Calculated properties

Ag2Nb3Se6Te (Amm2), (010) slab, 5.1 Å film
functional: HSE06
DOS near EF (about ±0.2 eV): 0.333 states/eV per atom

Y2Pt2Bi (P4/mbm), (100) surface, 15.8 Å film
functional: BEEF-vdW
remark: doubtful
DOS near EF (about ±0.2 eV): 0.448 states/eV per atom